When O interstitial near the amorphous HfO₂/amorphous In₂O₃ interface (6.9 Å into the amorphous In2O3 from interface 1, bonded to 2 O at charge +2, bonded to 4 In at charge -2) is calculated with r2SCAN (remark: one site in one model; shallow levels aren't counted; its depth differs with its charge), the equilibrium charge state for E_F = E_VBM of a-In₂O₃ is 2 e and the stable charge q with the Fermi energy at the amorphous In₂O₃ conduction-band edge is -2 e.